Simulation summary

Q: What does r2SCAN give for an additional N atom in a-Ru70Ta30 (in one cell, at the most stable site, with nearby atoms Ta 2.05, Ta 2.09, Ru 2.10, Ta 2.13, Ru 2.14 Å away, without zero-point energy) (remark: not checked against measurements; a learned potential made the glass)?
A: The solution energy at the most stable site (per atom, from N2 gas) is -1.17 eV.

Q: What does DD-r2SCAN + one-dimensional multiphonon theory with HSE06 coupling give for a vacancy of Sn in rutile SnO2 (P42/mnm) (net spin 1 μB at charge -1 and 2 μB at charge -2, in a metastable form at charge -1) (remark: may be a broken-symmetry spin state; one charge is never the lowest (negative U); the carrier changes its orbital on the way; from an extrapolated curve; other routes probably dominate; such values missed their lab check badly, and real capture can be far faster)?
A: The direct multiphonon capture cross-section at 300 K (hole capture at charge -2) is 1e-17 cm².

Q: What does r2SCAN give for a dangling bond on a Si atom bonded to three N, with O added, near the interface of Si3N4 on the polar orientations of Al0.25Ga0.75N (1.0 Å into amorphous Si3N4 from interface 2 (N face, (000-1), of Al0.25Ga0.75N)) (remark: one site in one model; the site was built around H, so may be tight; a lower structure may be missing; the passivant also bonds to other atoms; not checked against measurements)?
A: The binding energy (positive if bound) relative to a free O atom (charge 0 before and after) is 5.81 eV, the binding energy (positive if bound) relative to a free O atom (charge -1 before and after) is 8.12 eV, the binding energy (positive if bound) relative to a free O atom (Fermi level at mid-gap of Al0.25Ga0.75N) is 5.55 eV and the binding energy (positive if bound) relative to a free O atom (Fermi level at the CBM of Al0.25Ga0.75N) is 8.09 eV.

Task: estimate the r2SCAN with half a core hole result for an O atom (neighbours Ga at 1.90 Å (which has 4 O), In at 2.12 Å (5 O), In at 2.29 Å (6 O), In at 2.32 Å (5 O)) in amorphous multicomponent oxide with In, Ga and Zn cations in a mole ratio of 2:1:1 (quenched structure 5, no defects, broadening of 1 eV, energy axis shifted so the ZnO peak matches experiment) (remark: such values missed their lab check; a learned potential made the glass).
Answer: onset of the O K-edge absorption (where the cross-section reaches 0.25 Mb) 532.12 eV, centroid of the O K-edge absorption (over 528 to 548 eV) 538.54 eV, peak energy of the O K-edge absorption (1st of 2 peaks) 534.5 eV and peak energy of the O K-edge absorption (2nd of 2 peaks) 538.5 eV